Calculated properties

According to DFT-r2SCAN, CoSnGe (F-43m) has an optical reflectivity R at 450 nm of 43 %, an optical reflectivity R at 550 nm of 61 %, an optical reflectivity R at 633 nm of 50 % and an optical reflectivity R at 650 nm of 49 %. At the DFT-HSE06 level, GdAgGe (P-62m, no. 189) shows a calculated energy gap of 0.00 eV.